Calculated properties

AuF2 in Cmce was studied in LDA, where its density of states within about 0.4 eV of the Fermi energy equals 0.468 states/eV per atom. Within PBEsol, lithium replacing palladium (LiPd) (site 1 of 3) in tetragonal Mg-Pd-Zn compound Mg₂Pd₈Zn in No. 123 (1 out of 32) is found to have a density of states within about 0.4 eV of the Fermi energy of 0.670 states/eV per atom. Sodium replacing palladium (NaPd) in CsCl-type AlPd (1 out of 16) was studied in MS-PBEl, where its density of states within about 0.4 eV of the Fermi energy equals 0.324 states/eV per atom. Gold replacing silver (AuAg) in trigonal Sc-Ag-In compound Sc₃AgIn₂ in No. 164 (1 out of 6) was studied in r2SCAN+SOC, where its density of states within about 0.4 eV of the Fermi energy equals 0.730 states/eV per atom. A neutral vacancy on the antimony sublattice (VSb) (next to 2 B) in monoclinic B₄InSb₅ in No. 8 (calculated in a cell of 30 atoms) was studied in r2SCAN, where its density of states within about 0.4 eV of the Fermi energy equals 0.132 states/eV per atom. Platinum replacing nickel (PtNi) in rhombohedral Ca-Rh-Ni compound Ca₂Rh₃Ni in No. 166 (1 out of 4) was studied in BEEF-vdW, where its density of states within about 0.4 eV of the Fermi energy equals 0.889 states/eV per atom. Sc2InSe in R-3m was studied in LDA, where its density of states within about 0.4 eV of the Fermi energy equals 0.532 states/eV per atom. Within HSE06, boron replacing carbon (BC) in rhombohedral Zr₆InC (zirconium indium carbide) in No. 148 (1 out of 4) (remark: doubtful: the average over energy may be far from the value at the Fermi level itself, and can even change the other way) is found to have a density of states within about 0.4 eV of the Fermi energy of 0.655 states/eV per atom. Within vdW-DF-cx, tetragonal Cu₂SeTe in No. 122 is found to have a density of states within about 0.4 eV of the Fermi energy of 0.714 states/eV per atom. Cadmium replacing aluminum (CdAl) in hexagonal Ti-Pt-Al compound TiPtAl in No. 194 (1 out of 12) was studied in r2SCAN+SOC, where its density of states within about 0.4 eV of the Fermi energy equals 0.660 states/eV per atom. Within PBEsol, phosphorus replacing germanium (PGe) (site 2 of 5) in orthorhombic CGe₇ in No. 25 (P doping level: 14.3%) is found to have a density of states within about 0.4 eV of the Fermi energy of 0.206 states/eV per atom. triclinic Au-Cu-Sn compound AuCuSn₂ in No. 2 was studied in r2SCAN, where its density of states within about 0.4 eV of the Fermi energy equals 0.328 states/eV per atom. Within HSEsol, hexagonal BaNi₃Ge₂ (barium nickel germanide) in No. 194 is found to have a density of states within about 0.4 eV of the Fermi energy of 0.454 states/eV per atom. Within PBEsol, nickel replacing ruthenium (NiRu) (8-fold site) in tetragonal Y-Nb-Ru compound Y₃NbRu₄ in No. 123 (1 out of 16) is found to have a density of states within about 0.4 eV of the Fermi energy of 0.523 states/eV per atom. Within WC, tetragonal ScFeCo₂C (scandium iron cobalt carbide) in No. 123 is found to have a density of states within about 0.4 eV of the Fermi energy of 0.715 states/eV per atom, a spin polarization ratio near the Fermi energy of -23.39 % and a largest atomic spin magnetic moment of 0.508 Bohr magnetons. S substituting for Se in Sc4Sb3Se in Pmm2 (1 in 4) was studied in r2SCAN+SOC, where its density of states within about 0.4 eV of the Fermi energy equals 0.377 states/eV per atom. triclinic As₂Cd₂PbSb₂Sn in No. 1 was studied in PBEsol, where its density of states within about 0.4 eV of the Fermi energy equals 0.133 states/eV per atom and its ΔE_mix vs. Cc CdSnAsSb and Cc CdPbAsSb equals 0.193 meV atom⁻¹. tetragonal Ru-Co-Ni-Al compound RuCo₂NiAl₄ in No. 123 was studied in r2SCAN, where its density of states within about 0.4 eV of the Fermi energy equals 0.359 states/eV per atom, its spin polarization ratio near the Fermi energy equals 5.81 % and its largest atomic spin magnetic moment equals 0.614 Bohr magnetons. Within PBEsol, monoclinic Sc₃Hf₂Ti₃N₈ (scandium hafnium titanium nitride) in No. 12 is found to have a density of states within about 0.4 eV of the Fermi energy of 0.330 states/eV per atom and a ΔE_mix vs. R3̄m Sc₃Hf₅N₈ and R3̄m Sc₃Ti₅N₈ of 24.15 meV atom⁻¹. A neutral scandium-on-rhodium antisite defect (ScRh) in cubic Sc₂Rh₆B (scandium rhodium boride) in No. 225 (calculated in a cell of 36 atoms) was studied in r2SCAN, where its density of states within about 0.4 eV of the Fermi energy equals 0.660 states/eV per atom. A neutral O interstitial in Ti3Co in Cmcm (24-atom cell) was studied in GAM, where its density of states within about 0.4 eV of the Fermi energy equals 1.262 states/eV per atom. A neutral Al vacancy (site 1 of 2) in Y5InAl4 in P4/mmm (40-atom cell) was studied in PBEsol, where its density of states within about 0.4 eV of the Fermi energy equals 0.507 states/eV per atom. Within PBEsol, a neutral zirconium-on-molybdenum antisite defect (ZrMo) in monoclinic Zr₂WMoC₄ (zirconium tungsten molybdenum carbide) in No. 10 (calculated in a cell of 32 atoms) is found to have a density of states within about 0.4 eV of the Fermi energy of 0.314 states/eV per atom. Lanthanum replacing yttrium (LaY) in hexagonal YAuSi (yttrium gold silicide) in No. 186 (1 out of 8) was studied in v2-sregTM, where its density of states within about 0.4 eV of the Fermi energy equals 0.437 states/eV per atom. A neutral Cu-on-Si antisite (5-fold site) in Sr2Pd4CuSi3 in P-4m2 (30-atom cell) was studied in r2SCAN, where its density of states within about 0.4 eV of the Fermi energy equals 0.464 states/eV per atom. tetragonal La-Pt-Zn-Ga compound La₂PtZn₃Ga₄ in No. 115 was studied in optPBE-vdW, where its density of states within about 0.4 eV of the Fermi energy equals 0.462 states/eV per atom. Gold replacing platinum (AuPt) in rhombohedral Pt₂Te₃ (platinum telluride) in No. 167 (1 out of 12) was studied in rev-vdW-DF2, where its density of states within about 0.4 eV of the Fermi energy equals 0.479 states/eV per atom. A neutral vacancy on the molybdenum sublattice (VMo) (site 3 of 3) in trigonal Mo₃Se₇TaTe in No. 156 (calculated in a cell of 36 atoms) was studied in HSE06, where its density of states within about 0.4 eV of the Fermi energy equals 0.363 states/eV per atom. Ti substituting for Mn in La2MnIr3P4 in P-4m2 (1 in 4) was studied in HSE06, where its density of states within about 0.4 eV of the Fermi energy equals 0.285 states/eV per atom, its spin polarization ratio near the Fermi energy equals 3.94 %, its net spin magnetic moment per cell equals 12.07 Bohr magnetons and its largest atomic spin magnetic moment equals 4.126 Bohr magnetons. As substituting for Sn in NiAs-type PtSn in P63/mmc (1 in 24) was studied in LDA, where its density of states within about 0.4 eV of the Fermi energy equals 0.351 states/eV per atom. Within r2SCAN, a neutral vacancy on the aluminum sublattice (VAl) in monoclinic Ca-Zn-Al compound Ca₆ZnAl in No. 12 (calculated in a cell of 32 atoms) is found to have a density of states within about 0.4 eV of the Fermi energy of 0.859 states/eV per atom. A neutral Ca-on-Rh antisite in Ca2RhPdSn4 in Amm2 (32-atom cell) was studied in HSE06, where its density of states within about 0.4 eV of the Fermi energy equals 0.331 states/eV per atom.